{"compound": "4H-SiC", "system": "F_C–Be_Si pair, in its lowest form at each charge", "method": "r²SCAN", "remark": "not checked against measurements", "P_min (q = +1, EF at VBM), lowest principal value of the elastic dipole tensor Pij (P > 0 for expansion) [eV]": 0.6, "intermediate principal value of the elastic dipole tensor (positive = expansive) for charge state +1, Fermi level at the VBM [eV]": 0.8, "highest principal component of the elastic dipole tensor, P_max (charge state +1, Fermi level at the valence band maximum, positive for expansion of the host) [eV]": 5.4}
{"compound": "AlN", "system": "Ti_Al–Hf_Al pair, in its lowest form at each charge", "method": "DD-r2SCAN", "remark": "the spin is unsure; not checked against measurements", "P_min (q = -1, EF at VBM), lowest principal value of the elastic dipole tensor Pij (P > 0 for expansion) [eV]": 14.5, "intermediate principal value of the elastic dipole tensor (positive = expansive) for charge state -1, Fermi level at the VBM [eV]": 24.5, "highest principal component of the elastic dipole tensor, P_max (charge state -1, Fermi level at the valence band maximum, positive for expansion of the host) [eV]": 31.1}
{"compound": "alpha-quartz SiO2", "system": "Hf_Si–As_Si pair, in its lowest form at each charge", "method": "r²SCAN", "remark": "not checked against measurements", "P_min (q = +1, EF at VBM), lowest principal value of the elastic dipole tensor Pij (P > 0 for expansion) [eV]": -1.7, "intermediate principal value of the elastic dipole tensor (positive = expansive) for charge state +1, Fermi level at the VBM [eV]": 4.8, "highest principal component of the elastic dipole tensor, P_max (charge state +1, Fermi level at the valence band maximum, positive for expansion of the host) [eV]": 9.3}
{"compound": "diamond cubic Si", "space_group": "Fd-3m", "system": "Pt on Si's site next to Zn on Si's site, in its lowest form at each charge", "method": "r²SCAN", "P_min (q = -1, EF at VBM), lowest principal value of the elastic dipole tensor Pij (P > 0 for expansion) [eV]": -4.8, "intermediate principal value of the elastic dipole tensor (positive = expansive) for charge state -1, Fermi level at the VBM [eV]": -1.7, "highest principal component of the elastic dipole tensor, P_max (charge state -1, Fermi level at the valence band maximum, positive for expansion of the host) [eV]": 6.1}